Computed values

single Sc atom on freestanding 1T-PtS₂ monolayer with one S vacancy in the top S layer; HSE06+rVV10 on r²SCAN+rVV10 geometries (remark: not checked against measurements; from below, a trap on the path costs more to leave); barrier to pass through the sheet from where it lands (from above) 1.68 eV; barrier to pass through the sheet from where it lands (from below) 1.27 eV
one In adatom on free-standing graphene with an isolated C vacancy at a biaxial tensile strain of 4%; rev-vdW-DF2 on r²SCAN+rVV10 geometries (remark: not checked against measurements; assumes that the spin changes freely; leaving the opening costs more); barrier to pass through the sheet from where it lands 1.57 eV
one Pb adatom on free-standing graphene with an alternating N,O rim-substituted divacancy (4 substituted sites); rev-vdW-DF2 on r²SCAN+rVV10 geometries (remark: not checked against measurements); barrier to pass through the sheet from where it lands 2.58 eV
Cd single atom on pristine 1T-phase TiS₂ monolayer, free-standing; rev-vdW-DF2 on r²SCAN+rVV10 geometries (remark: not checked against measurements); barrier to pass through the sheet from where it lands 3.13 eV
one Sc atom on free-standing graphene with a divacancy rebuilt as three pentagons and three heptagons; HSE06+rVV10 on r²SCAN+rVV10 geometries (remark: not checked against measurements); barrier to pass through the sheet from where it lands 5.37 eV
one V atom on free-standing monolayer 1H-MoTe2 with one Te vacancy in the upper face; HSE06+rVV10 on r²SCAN+rVV10 geometries (remark: not checked against measurements; the top is a crossing of two electronic states; from below, a trap on the path costs more to leave; assumes that the spin changes freely; leaving the opening costs more; this method shows no barrier at that structure); barrier to pass through the sheet from where it lands (from below) -0.04 eV
single Sb atom on free-standing monolayer 1H-MoTe₂ with a single Mo vacancy; r²SCAN+rVV10 (remark: not checked against measurements; a trap on the path costs more to leave; leaving the opening costs more); barrier to pass through the sheet from where it lands 0.97 eV
one phosphorus atom on suspended defect-free monolayer 1H-WS₂; rev-vdW-DF2 on r²SCAN+rVV10 geometries (remark: r2SCAN+rVV10 missed the one such barrier measured; the atom probably desorbs more easily than it passes; partly strain, at r2SCAN+rVV10's lattice constant); barrier to pass through the sheet from where it lands 3.82 eV
Cs single atom on pristine 1T-phase PtS₂ monolayer, free-standing; RPBE on r²SCAN+rVV10 geometries (remark: not checked against measurements); barrier to pass through the sheet from where it lands 7.96 eV
lone Re atom on a free-standing graphene sheet with a 555777-type double vacancy; RPBE on r²SCAN+rVV10 geometries (remark: not checked against measurements); barrier to pass through the sheet from where it lands 1.94 eV
one Sr atom on free-standing pristine monolayer 1T-HfS2; rev-vdW-DF2 on r²SCAN+rVV10 geometries (remark: not checked against measurements; may not be converged; assumes that the spin changes freely); barrier to pass through the sheet from where it lands 5.64 eV
single Sr atom on freestanding pristine monolayer GaSe; rev-vdW-DF2 on r²SCAN+rVV10 geometries (remark: not checked against measurements); barrier to pass through the sheet from where it lands 2.02 eV